Calculated properties

At the GGA-PBEsol level, Ti2PbBaO6 [Pmm2] (uniaxial strain ε = -1% along [001]) shows a volume per atom of 12.6 A^3/atom.
At the GGA-PBE level, Zn5CdO6 [Cm] shows a volume per atom of 13.0 A^3/atom.